DFT results

r2SCAN on r2SCAN+rVV10 geometries gives a C atom (in C7H12HfNO; bonded to 3 H and N; one of 2 alike) of the adsorbed product of the step O-Hf(C5H5)(NMe2)2* + H2O → O-Hf(C5H5)(NMe2)(OH)* + HNMe2 (earlier: HfCp(NMe2)3 binds at O-H and loses NMe2 as HNMe2) on α-cristobalite SiO2(101) slab with single (Q3) silanols at a coverage of 4.9 nm⁻² (surface concentration Γ = 0.61 nm⁻²) (remark: the product may have lower forms) a ground-state Bader charge of C of 0.35 e, a net Bader charge of the core-ionized carbon atom, core-hole charge included of -0.76 e, a Bader electrons gained by the adsorbate upon core-hole creation (overestimates the charge transfer) of 0.08 and a CLS_max − CLS_min for C 1s over like atoms (initial state) of 0.14 eV.